Simulation summary

[LAK] CdBe₃S₂Se₂ (R3m): calculated band gap = 1.9 eV
[HSE06] AlBAs2 (P-4m2), -2% biaxial strain in the (100) plane: calculated band gap = 1.0 eV
[LMBJ] CdB₂O₄ (Cccm): calculated band gap = 6.0 eV
[HISS+SOC] W₃N₂ (R-3c): calculated band gap = 0.0 eV
[CAM-B3LYP] Zn₅Mg₂S₇ (R3m): calculated band gap = 6.3 eV
[GGA-PBEsol] Ga5AlP3Sb3 (P3m1), on the lattice of Ga5AlP3As3: calculated band gap = 0.0 eV
[HSE06] IrKSe₂ (R3m): calculated band gap = 1.9 eV
[r²SCAN] SnHf₃O₈ (C2/m): calculated band gap = 3.4 eV
[evGW@r²SCAN] orthorhombic BaSi2 (Pnma), -0.8% biaxial strain in the (010) plane: calculated band gap = 1.5 eV; vs measured: unstrained BaSi2 (orthorhombic, BaSi2 type, Pnma): band gap 1.3 eV (300 K, indirect; one of two listed values)
[mBEEF] B2 PdMn, +1% (110) biaxial strain (remark: not the ground state): calculated band gap = 0.0 eV; vs measured: unstrained PdMn (P4/mmm): band gap 0 eV (metallic, no gap)
[HSE06] HfBa₂S₂Se₂ (I4/mmm): calculated band gap = 1.4 eV
[HSE06] Mg₂SrN₂ (P-3m1), +1% (0001) biaxial strain: calculated band gap = 2.8 eV
[r²SCAN] Cu₂BeBrCl₃ (Cm), -0.8% (010) biaxial strain: calculated band gap = 2.5 eV
[r²SCAN] rutile SnO₂, -2% (110) biaxial strain: calculated band gap = 2.1 eV; vs measured: SnO2 (P42/mnm): band gap 3.6 eV (n-type)
[evGW0@r²SCAN] SnCdCu₂Te₃S (Cm): calculated band gap = 0.3 eV
[HSE06] CrAu₂O₂ (P-3m1), +0.5% (0001) biaxial strain: calculated band gap = 0.0 eV